Simulation summary

crystal & case & method & remark & W 4f7/2 binding energy (referenced to the Fermi level, calibrated to one measured line) [eV] & W 4f7/2 binding energy shift relative to the substrate peak [eV] \\
\hline
clean (110) surface of tungsten & surface W atom (bonded to 10 W, and to Si and Cl of the adsorbate; 0.1 Å above the adsorbate-free surface's top heavy atom) beside reacted Si(nPr)Cl3 (split into C3H7Si (on W) and 3 × Cl (on W)), coverage 0.88 × 10¹⁴ cm⁻² & RPBE ΔSCF on r2SCAN+rVV10 geometries & its lab check passed, but had no case like this; other products may be lower & 31.24 & -0.15 \\